DFT results

At the PBEsol on r²SCAN+rVV10 geometries level, a polar o-phase (Pca21) HfO2 (010) film with 6 layers of metal ions and vacuum on both sides (P ∥ c, 4 H2O(ads) per face, 26 Å² cell) (remark: the same calculation in r2SCAN+rVV10 missed its lab check) shows a surface energy γ (mean of both faces, relative to the crystal and free H2O at 0 K) of -1.11 J/m2 and an adsorption energy per H2O relative to the bare film (negative if favorable) of -1.241 eV.
According to PBEsol on r²SCAN+rVV10 geometries, a polar o-phase (Pca21) ZrO2 (001) film with 6 layers of metal ions and vacuum on both sides (polar axis c, in-plane lattice relaxed, with areas as cut, with 1 × (OH⁻ added on the positive face and H⁺ added on the negative face) per 27 Å² cell) (remark: not checked against measurements) has a surface energy γ (mean of both faces, relative to the crystal and free H2O at 0 K) of 1.11 J/m2, an E_rel w.r.t. monoclinic P21/c bulk and H2O(g) at 0 K of 360.8 meV per cation and a bulk energy of the parent phase with respect to monoclinic P21/c bulk of 52.3 meV per cation.
At the r²SCAN on r²SCAN+rVV10 geometries level, a free-standing (100) film of 6 cation layers cut from antipolar orthorhombic (Pbca) Hf0.5Zr0.5O2 (indexed on a 10.0 × 5.2 × 5.1 Å cell, Hf and Zr in alternate planes, with 1 H2O taken up on each face per 27 Å² cell) (remark: the same calculation in r2SCAN+rVV10 missed its lab check) shows a surface energy γ (mean of both faces, relative to the crystal and free H2O at 0 K) of 0.84 J/m2 and an adsorption energy per H2O relative to the bare film (negative if favorable) of -1.889 eV.